## MnAl2SnO6 in R3
HSE06 results
atomic volume: 10 Å^3/atom

## orthorhombic intermetallic Mn$_{3}$Co$_{4}$Al in #65, +0.75% biaxial strain parallel to (001)
PBEsol results
atomic volume: 11 Å^3/atom